Computed values

[GGA-PBE] Pt2CuAl5 (Pm), +3% biaxial strain in the (010) plane: density of states within about 0.2 eV of the Fermi level = 0.333 states/eV per atom
[MACE-MPA-0 (machine-learned potential)] HfMoSi (Pnma): volume = 17 Å³/atom
[PET-OMat-S (machine-learned potential)] RuCoB2 (I-4m2): lowest optical phonon at the zone centre (negative if imaginary) = 93.28 cm⁻¹
[PET-MAD-S 1.6+D3(BJ) (machine-learned potential)] WSe2, sheet: mean in-plane Young's modulus of the sheet = 109.7 N/m